DFT results

Compound & Space group & Case & Method & Remark & Result & experimental value \\
\hline
C2F3N & Cmc21 & at 3 GPa & rVV10 & - & volume 11.9 Å³ per atom & - \\
GaZn₃Sr₄ & Pmm2 & - & r2SCAN & - & density of states N(E) averaged over approximately E_F ± 0.2 eV 0.792 states/eV per atom; shear modulus (VRH average) 13.60 GPa; polycrystalline Young's modulus (Hill) 35.20 GPa; ν_VRH 0.294; aggregate compressional wave velocity V_P 3.370 km/s; S-wave velocity of the polycrystalline material 1.820 km/s & - \\
HfFeSi & P4/nmm & - & HISS & without LO-TO splitting & highest-frequency Γ mode without LO–TO splitting 429 1/cm & - \\
rock-salt BaO & - & strained +1.5% in shear between [001] and [110] & WC & - & theoretical smallest valence-to-conduction band gap at the same k-point 1.919 eV & unstrained BaO (NaCl type, Fm-3m): smallest direct gap = 3.98 eV (single crystal, 2 K, direct gap at X point) \\
PuO₂ & I4₁/amd & - & PBEsol+SOC & doubtful & density of states N(E) averaged over approximately E_F ± 0.2 eV 1.283 states/eV per atom & - \\
BiAl₂IrO₈ & Cmmm & - & PBEsol+SOC & - & maximum local spin moment 0.045 μB & - \\
Sn₃FeSr & I4mm & - & optB88-vdW & - & density of states N(E) averaged over approximately E_F ± 0.2 eV 0.686 states/eV per atom; degree of spin polarisation around E_F -46.43 %; maximum local spin moment 1.759 μB & - \\
Al₃ScP₄S₁₂Se₄ & P1 & - & PBEsol & - & volume 23.1 Å³ per atom & - \\
GeGa₄Se₇ & P3̄m1 & - & r2SCAN+rVV10 & - & theoretical density 5.738 g/cm³; mean nearest-neighbour (NN) spacing 2.562 Å; lattice constant a 3.740 Å; c-axis length 21.60 Å; ⟨d⟩ from the Ga site to its 6 NNs 2.643 Å & - \\
Mn2GeCl6 & C2/m & spins 90° spiral & HSE06 & doubtful: the k-mesh, or the interpolation on it, may be too coarse & energy difference ΔE with respect to the FM-initialised solution -6.530 meV per Mn atom & - \\
SeO₃ & Ama2 & - & r2SCAN+D3(BJ) & - & CBM effective mass 0.60 m₀ & - \\
CoFeC & P2/m & up-down-up-down spin configuration & r2SCAN & doubtful & energy relative to the FM-initialized state 84.78 meV per Fe atom & - \\